Computed values

model SiOCH: methylated a-SiO₂, 2.8 Si-CH₃ nm⁻², 1.4 OH nm⁻², GeCl4 adsorbed, lateral cell area: 1.45 nm² by transition-state theory on rev-vdW-DF2//r2SCAN+rVV10 (remark: not checked against measurements; one patch of a glass that a learned potential made; the slab may have a lower form) => E_a(molecular desorption, 250 °C) in the Arrhenius rate law 0.31 eV, base-10 logarithm of the rate constant for desorption of the intact molecule in s⁻¹ at 150 °C 12.1, base-10 logarithm of the rate constant for desorption of the intact molecule in s⁻¹ at 250 °C 12.8